Simulation summary

[HSE06 on r²SCAN geometries] low-density amorphous structure of InGaZnO4 at 4.75 grams per cubic centimetre, O atom (bonded to 3 In and 1 Ga; 2.70 Å from the defect) at an O vacancy (charge +2; the missing O was bonded to 3 In; nearest metals In at 2.2 Å, In at 2.3 Å, In at 2.6 Å, Ga at 3.3 Å and Zn at 3.7 Å) (remark: such values missed their lab check; a learned potential made the glass; includes a lasting rearrangement of the glass): C_Q(¹⁷O) = -1.86 MHz
[LAK on r²SCAN geometries] a-InGaO (In:Ga = 1:1), O atom (bonded to 3 In and 1 Ga; 2.98 Å from the defect) at interstitial H (charge -1; as H on metal; nearest metals Ga at 1.7 Å, In at 2.0 Å, Ga at 3.3 Å, In at 3.3 Å and In at 3.4 Å) (remark: such values missed their lab check; a learned potential made the glass; usually not the lowest form at this charge): C_Q(¹⁷O) = 3.51 MHz
[r²SCAN] amorphous In-Ga-Zn oxide (In:Ga:Zn = 2:3:1), O atom (bonded to 2 Ga and 2 Zn at 1.88 to 2.12 Å), defect-free, quenched sample 1 (remark: such values missed their lab check; a learned potential made the glass): C_Q(¹⁷O) = -3.05 MHz, asymmetry ηQ of the quadrupole coupling tensor = 0.40
[r²SCAN] amorphous In-Ga-Zn oxide (In:Ga:Zn = 10:1:1), O atom (bonded to 2 In and 1 Ga; 3.04 Å from the defect) at an O vacancy (charge 0; the missing O was bonded to 2 In and 1 Zn; nearest metals In at 1.7 Å, In at 1.9 Å, Zn at 2.1 Å, In at 3.4 Å and In at 3.5 Å) (remark: such values missed their lab check; a learned potential made the glass; it may ionize in a larger cell): C_Q(¹⁷O) = 3.86 MHz, asymmetry ηQ of the quadrupole coupling tensor = 0.69
[LAK on r²SCAN geometries] amorphous In-Ga-Zn oxide (In:Ga:Zn = 3:1:1), O atom (bonded to 3 In and 1 Zn at 2.01 to 2.15 Å), defect-free, quenched sample 4 (remark: such values missed their lab check; a learned potential made the glass): C_Q(¹⁷O) = -1.31 MHz
[HSE06 on r²SCAN geometries] amorphous multicomponent oxide with In, Ga and Zn cations in a mole ratio of 4:2:3, O atom (bonded to 2 In and 2 Ga at 1.87 to 2.47 Å), defect-free, quenched sample 3 (remark: such values missed their lab check; a learned potential made the glass): C_Q(¹⁷O) = -2.81 MHz
[LAK on r²SCAN geometries] amorphous multicomponent oxide with In, Ga and Zn cations in a mole ratio of 1:2:1, O atom (bonded to 2 In and 2 Ga; 3.22 Å from the defect) at interstitial H (charge -1; as a hydroxyl; nearest metals Ga at 2.4 Å, In at 2.5 Å, Ga at 2.8 Å, Ga at 2.9 Å and In at 3.0 Å) (remark: such values missed their lab check; a learned potential made the glass; it may ionize in a larger cell; metals trap two of the electrons, and in HSE06 such forms are almost never as stable as charge +1; includes a lasting rearrangement of the glass): C_Q(¹⁷O) = -2.21 MHz
[LAK on r²SCAN geometries] a-InZnO (In:Zn = 1:3), O atom (bonded to 2 In and 2 Zn; 3.15 Å from the defect) at interstitial H (charge -1; as a hydroxyl; nearest metals Zn at 2.2 Å, In at 2.4 Å, Zn at 2.5 Å, In at 2.6 Å and Zn at 2.6 Å) (remark: such values missed their lab check; a learned potential made the glass; it may ionize in a larger cell; metals trap two of the electrons, and in HSE06 such forms are almost never as stable as charge +1; includes a lasting rearrangement of the glass): C_Q(¹⁷O) = 3.31 MHz
[r²SCAN] amorphous In-Ga-Zn oxide (In:Ga:Zn = 1:3:2), O atom (bonded to 2 Ga and 1 Zn; 3.61 Å from the defect) at interstitial H (charge -1; as H on metal; nearest metals Ga at 1.5 Å, Zn at 2.6 Å, Ga at 3.0 Å, Ga at 3.0 Å and Ga at 3.1 Å) (remark: such values missed their lab check; a learned potential made the glass; usually not the lowest form at this charge): C_Q(¹⁷O) = 4.87 MHz, asymmetry ηQ of the quadrupole coupling tensor = 0.48
[r²SCAN] a-InGaO (In:Ga = 1:5), O atom (bonded to 3 Ga at 1.82 to 2.04 Å), defect-free, quenched sample 1 (remark: such values missed their lab check; a learned potential made the glass): C_Q(¹⁷O) = 5.76 MHz, asymmetry ηQ of the quadrupole coupling tensor = 0.45
[LAK on r²SCAN geometries] amorphous multicomponent oxide with In, Ga and Zn cations in a mole ratio of 2:1:3, O atom (bonded to 2 In and 1 Zn at 1.92 to 2.08 Å), defect-free, quenched sample 2 (remark: such values missed their lab check; a learned potential made the glass): C_Q(¹⁷O) = 4.66 MHz
[HSE06 on r²SCAN geometries] amorphous multicomponent oxide with In, Ga and Zn cations in a mole ratio of 5:1:3, O atom (bonded to 4 In; 3.45 Å from the defect) at interstitial H (charge +1; as a hydroxyl; nearest metals Zn at 2.4 Å, In at 2.5 Å, In at 2.8 Å, In at 3.0 Å and In at 3.1 Å) (remark: such values missed their lab check; a learned potential made the glass; the sign means little, as η is near 1): C_Q(¹⁷O) = -2.45 MHz
[HSE06 on r²SCAN geometries] amorphous In2O3, O atom (bonded to 3 In; 3.45 Å from the defect) at an O vacancy (charge +2; the missing O was bonded to 4 In; nearest metals In at 2.5 Å, In at 2.6 Å, In at 2.6 Å, In at 2.8 Å and In at 3.3 Å) (remark: such values missed their lab check; a learned potential made the glass): C_Q(¹⁷O) = 3.71 MHz
[HSE06 on r²SCAN geometries] amorphous multicomponent oxide with In, Ga and Zn cations in a mole ratio of 3:1:2, O atom (bonded to 3 In at 2.04 to 2.12 Å), defect-free, quenched sample 5 (remark: such values missed their lab check; a learned potential made the glass): C_Q(¹⁷O) = 3.98 MHz
[r²SCAN] amorphous multicomponent oxide with In, Ga and Zn cations in a mole ratio of 2:1:2, O atom (bonded to 3 Zn; 2.78 Å from the defect) at interstitial H (charge -1; as a hydroxyl; nearest metals In at 2.6 Å, In at 2.6 Å, Zn at 2.7 Å, Zn at 2.8 Å and Zn at 3.0 Å) (remark: such values missed their lab check; a learned potential made the glass; it may ionize in a larger cell; metals trap two of the electrons, and in HSE06 such forms are almost never as stable as charge +1; includes a lasting rearrangement of the glass): C_Q(¹⁷O) = 3.11 MHz, asymmetry ηQ of the quadrupole coupling tensor = 0.35
[r²SCAN] a-InGaO (In:Ga = 2:1), O atom (bonded to 3 In and 1 Ga; 2.99 Å from the defect) at an O vacancy (charge +2; the missing O was bonded to 2 In and 2 Ga; nearest metals Ga at 2.2 Å, In at 2.6 Å, In at 2.7 Å, Ga at 2.7 Å and Ga at 3.4 Å) (remark: such values missed their lab check; a learned potential made the glass): C_Q(¹⁷O) = 1.51 MHz, asymmetry ηQ of the quadrupole coupling tensor = 0.75